Simulation summary

r2SCAN linear response run on Ni2InO4 (space group Fd-3m), transition: Curie finished: mean-field TC from linear-response exchange parameters = 271 K, Curie-Weiss temperature from linear response = 271 K, width of the magnon spectrum calculated by linear response = 133 meV, Dsw (linear response) = 274 meV Å²
r2SCAN linear response run on tetragonal CoNi4 (space group I4/m, no. 87), transition: Curie finished: mean-field TC from linear-response exchange parameters = 1529 K, Curie-Weiss temperature from linear response = 1529 K, width of the magnon spectrum calculated by linear response = 218 meV
r2SCAN linear response run on tetragonal MnAg4 (space group I4/m, no. 87), transition: Curie finished: mean-field TC from linear-response exchange parameters = 453 K, Curie-Weiss temperature from linear response = 453 K, width of the magnon spectrum calculated by linear response = 74 meV
r2SCAN linear response run on L10 FePd (space group P4/mmm, no. 123), transition: Curie finished: mean-field TC from linear-response exchange parameters = 1246 K, Curie-Weiss temperature from linear response = 1246 K, width of the magnon spectrum calculated by linear response = 319 meV, Dsw (linear response) = 490 meV Å²
r2SCAN linear response run on cubic Ti2CoCu (space group Fm-3m, no. 225), transition: Curie finished: mean-field TC from linear-response exchange parameters = 510 K, Curie-Weiss temperature from linear response = 510 K, width of the magnon spectrum calculated by linear response = 192 meV